First-principles data

We ran r2SCAN+rVV10 on C10H18O2 [P21] and found that its mean Bader basin volume (C) is 8.0 Å³, its mean Bader basin volume (H) is 6.4 Å³ and its mean Bader basin volume (O) is 16.6 Å³.
We ran r²SCAN on Y3CmS6 [P21/m] and found that its mean Bader basin volume (Y) is 14.5 Å³, its mean Bader basin volume (Cm) is 19.4 Å³ and its mean Bader basin volume (S) is 28.8 Å³.
We ran r²SCAN on TbGa3 [Pm-3m] and found that its mean Bader basin volume (Tb) is 16.7 Å³ and its mean Bader basin volume (Ga) is 19.9 Å³.
When Ga2IrRhY [I-4m2] is calculated with r²SCAN, the mean Bader basin volume (Y) is 15.5 Å³, the mean Bader basin volume (Rh) is 19.7 Å³, the mean Bader basin volume (Ir) is 23.0 Å³ and the mean Bader basin volume (Ga) is 15.1 Å³.
When Er(SeO3)F [P21/c] is calculated with r²SCAN, the mean Bader basin volume (Er) is 12.2 Å³, the mean Bader basin volume (Se) is 13.4 Å³, the mean Bader basin volume (O) is 13.5 Å³ and the mean Bader basin volume (F) is 12.3 Å³.
We ran r²SCAN on AgAlPdSc [F-43m] and found that its mean Bader basin volume (Sc) is 10.4 Å³, its mean Bader basin volume (Pd) is 23.3 Å³, its mean Bader basin volume (Ag) is 21.4 Å³ and its mean Bader basin volume (Al) is 12.0 Å³.
We ran r²SCAN on Ca3Cd2Tl [Cmmm] and found that its mean Bader basin volume (Ca) is 15.8 Å³, its mean Bader basin volume (Cd) is 39.0 Å³ and its mean Bader basin volume (Tl) is 42.7 Å³.
When La2Ni3PtSb4 [P-4m2] is calculated with r²SCAN, the mean Bader basin volume (La) is 22.2 Å³, the mean Bader basin volume (Ni) is 15.4 Å³, the mean Bader basin volume (Pt) is 23.1 Å³ and the mean Bader basin volume (Sb) is 23.9 Å³.